DFT results

Task: estimate the r²SCAN result for monoclinic BaSrBiTaO<sub>6</sub> [No. 7].
Answer: magnetic moment 0.0 μB per atom

Task: estimate the r²SCAN result for trigonal Ba<sub>3</sub>CaAl<sub>8</sub>O<sub>16</sub> [No. 162].
Answer: shear modulus 53 GPa and Young's modulus 135 GPa

Q: What does r²SCAN give for tetragonal Nb<sub>2</sub>CN [No. 141]?
A: The calculated band gap is 0.0 eV.

Q: What does r²SCAN+rVV10 give for the (001) surface of monoclinic tantalum triselenide [No. 11]?
A: The surface energy is 0.3 J/m².